Calculated properties

| Compound | Case | Method | Remark | Lower limit of log10 of the uptake-rate ratio Cu(111)/SiO2 at 250 °C | Lower limit of log10 of the uptake-rate ratio Cu(111)/SiO2 at 350 °C | Upper limit of log10 of the uptake rate on Cu(111) over that on SiO2 at 250 °C | Upper limit of log10 of the uptake rate on Cu(111) over that on SiO2 at 350 °C |
|---|---|---|---|---|---|---|---|
| Cu(111) (clean) vs. a-SiO2 (4.1 OH nm⁻²) | initial uptake of Si(NCO)4 with no inhibitor, 10 Pa precursor partial pressure | transition-state theory on optB88-vdW//r2SCAN+rVV10 (no better than guessing on published processes) | r2SCAN+rVV10 missed its lab check on sticking probabilities; first steps on ideal surfaces, not a film's selectivity; one patch of a glass that a learned potential made; the limits are for a further step that takes 1 s or no time; the reference surface relaxed to a lower form; the slab has a lower form; this approach missed its lab check on selectivity; uptake on Cu(111) may be too high | -4.4 | -5.4 | -2.0 | -1.4 |